Calculated properties

Crystal  Space group  System  Functional  Remark  Surface energy [J m⁻²]
(11-20) Pd₇Pt₂ surface  P-31m, No. 162  4.8 Å film  HSE06  doubtful: it includes the strain energy of another functional's geometry  1.61